compound & symmetry & case & functional & result \\
\hline
MoTc$_{2}$Ga$_{2}$Ge$_{4}$ & I4mm, #107 & - & r2SCAN & density 9.13 g/cm³; energy above competing phases 26 meV/atom; cohesive energy 4.57 eV/atom; states at Fermi level 0.11 per eV per atom \\
orthorhombic perovskite calcium manganate & - & - & r2SCAN+U & density 4.61 g/cm³; energy above competing phases 12 meV/atom \\
YSn$_{2}$ & Cmcm, #63 & - & r2SCAN & density 6.85 g/cm³; energy above competing phases -20 meV/atom; cohesive energy 4.19 eV/atom; states at Fermi level 0.39 per eV per atom \\
GdHg$_{6}$Sn & Fm$\bar{3}$m, #225 & - & r2SCAN & density 12.34 g/cm³; energy above competing phases 96 meV/atom; cohesive energy 1.38 eV/atom; states at Fermi level 0.38 per eV per atom \\
Ca$_{3}$Fe$_{2}$O$_{5}$Cl$_{2}$ & I4/mmm, #139 & - & r2SCAN+U+rVV10 & density 3.73 g/cm³; energy above competing phases 13 meV/atom \\
CaF$_{2}$·6H$_{2}$O & C2, #5 & - & r2SCAN+D3 & density 1.68 g/cm³; energy above competing phases 34 meV/atom \\
Ti2PTe2 & R-3m & - & PBE & density 5.43 g/cm³; energy above competing phases -22 meV/atom; cohesive energy 4.70 eV/atom; states at Fermi level 0.47 per eV per atom \\
Ac2O2(NO3)I & P4bm & - & r2SCAN+rVV10 & density 6.87 g/cm³; energy above competing phases 25 meV/atom; cohesive energy 5.42 eV/atom \\
LaPt2Sn2 & P63/mmc & - & r2SCAN & density 10.55 g/cm³; energy above competing phases 78 meV/atom; cohesive energy 5.28 eV/atom; states at Fermi level 0.59 per eV per atom \\
CsPdVF6 & Imma & - & r2SCAN+U & density 4.47 g/cm³ \\
LiTa3N4 & Pnnm & - & r2SCAN & density 12.48 g/cm³; cohesive energy 6.95 eV/atom; states at Fermi level 0.05 per eV per atom \\
LaCuSb$_{2}$ & P4/nmm, #129 & NSP calculation & r2SCAN & density 7.37 g/cm³; cohesive energy 4.06 eV/atom; states at Fermi level 0.354 per eV per atom \\